DFT results

Ba2O6RuSc [Fm-3m], V_{O}×, vs. pure elements, 30 atoms/cell | MACE-MPA-0 (machine-learned potential) (remark: not the ground state) | defect formation energy: 3.39 eV